DFT results

According to HSE06 hybrid DFT, tetragonal Cs4 F10 Mn3 [I4/mmm] has a sizes of the largest moments within atomic spheres (Mn) of 4.31 μB.